Simulation summary

formula	symmetry	case	theory	remark	result	experiment
aluminum selenide (Al2Se3)	Imm2	(110) surface plane, 18.1 Å film	r2SCAN	-	E_vac − E_CBM 3.91 eV	-
ordered VW0.5Mo0.5S4	P-6m2	Li_i[0], 36-atom cell	r²SCAN+D3(BJ)	-	maximum host-atom displacement Δr_max 1.392 Å	-
CuGePSe(11-20) surface	R3m	13.4 Å film	LDA	-	computed VBM–CBM gap 0.00 eV	-
rubidium silver bromide (Rb2AgBr3)	Pnma	V_Ag[0], 48-atom cell	LDA	doubtful: the moment doesn't fit the electron count, so bands are partly filled on this k-mesh	total magnetic moment per cell 0.649 μ_B; largest on-site spin moment 0.064 μ_B	-
Ca-Rh-Pd compound Ca4RhPd3	P4/mmm	V_Pd[0] (site 3 of 3), 32-atom cell, from the pure elements	HSE06	doubtful: it includes the strain energy of another functional's geometry	defect formation energy 1.21 eV	-
hafnium tungsten titanium carbide (Hf2WTiC4)	R3m	-	PET-OMat-S (machine-learned potential)	-	elastic modulus C44 199.4 GPa; νH 0.217; polycrystalline longitudinal sound velocity 6.622 km s⁻¹; shear sound speed (polycrystalline) 3.981 km s⁻¹; Debye temperature derived from elastic moduli 583.0 K	-
Rh-Co compound RhCo4	I4/mmm	(110) surface plane, 7.2 Å film	HSE06	-	computed VBM–CBM gap 0.00 eV	-
niobium gallium carbide (Nb3Ga2C)	P4132	(001) surface plane, 7.0 Å film	HSE06	doubtful: it includes the strain energy of another functional's geometry	surface energy σ 2.68 J m-2	-
Sn3Ge4Si5	Pm	As substituting for Ge (next to 2 Ge and 2 Si), 1 in 8	MS-PBEl	doubtful: it includes the strain energy of another functional's geometry	substitution energy 0.44 eV	-
Ba-Au-Sn compound Ba3Au9Sn2	C2/m	V_Ba[0] (18-fold site), 28-atom cell, from the pure elements	HSE06	doubtful: it includes the strain energy of another functional's geometry	defect formation energy 3.66 eV	-
Ag2HgSiS3Se(010) surface	Cm	7.9 Å film	r2SCAN	-	E_vac − E_CBM 4.38 eV	-
ordered InP0.5Sb0.5	-	(110)-cut slab, about 9 Å thick	HSE06	-	E_vac − E_CBM 3.64 eV	-
SrMg5TeSe5	P1	-	GW (G0W0 from HSE06)	-	computed VBM–CBM gap 3.10 eV	-
Ga5AlAs4Sb2	Pmm2	Si_Ga (site 2 of 5), 1 in 10	PBEsol	-	computed HOMO-LUMO energy gap ΔEHL 0.000 eV	-
Sr-Pd-Au compound Sr3Pd8Au	C2/m	-	PBEsol	-	DOS near EF (about ±0.4 eV) 0.649 states/eV per atom	-
Sc-Fe-Zn compound Sc4FeZn3	P4/mmm	-	MACE-MPA-0 (machine-learned potential)	without LO-TO splitting	highest phonon wavenumber at q = 0 (without LO–TO splitting) 244 cm⁻¹	-
Zr2Sn3S3Se7	Cm	freestanding sheet, 2 layers	HSE06+D3(BJ)	-	computed VBM–CBM gap 0.59 eV	-
Mo2SSe2Te	-	neutral Se vacancy (site 1 of 2) in a sheet, 36-atom cell, from the pure elements	r2SCAN	-	defect formation energy 2.94 eV	-
ordered Cd0.75Zn0.25Se0.75Te0.25(010) surface	Cm	10.7 Å film	LDA	-	computed smallest direct gap 1.279 eV	-
SrAg2Al3	P6/mmm	Cu substituting for Ag, 1 in 12	LDA	doubtful: it includes the strain energy of another functional's geometry	substitution energy 0.19 eV	-
β-V2O5	P21/m	Ge substituting for O (site 5 of 5), 1 in 20	GW (G0W0 from r²SCAN)	doubtful	computed widest gap in the density of states around EF 0.802 eV	undoped V2O5 (Pmmn): band gap 2.2 eV (indirect)
W-Mo compound W5Mo7	P2/m	C_i[0], 24-atom cell	HSE12s	-	DOS near EF (about ±0.4 eV) 0.461 states/eV per atom	-
ScTeI	Pmmn	freestanding sheet, 2 layers	mTASK	-	ionisation energy 5.53 eV	-
Sr2NiO3Cl(100) surface	P4/nmm	5.7 Å film	r2SCAN	-	surface energy σ 0.98 J m-2	-